Simulation summary

[r²SCAN] Bi2SeS2 [P-3m1]: magnetic moment per atom = 0.0 μ_B/atom
[r²SCAN+rVV10] InTeCl [Pnnm]: magnetic moment per atom = 0.0 μ_B/atom
[r²SCAN] SrGaH [R-3m]: magnetic moment per atom = 0.0 μ_B/atom
[GGA-PBEsol] LuPd2Au [P4/mmm]: magnetic moment per atom = 0.0 μ_B/atom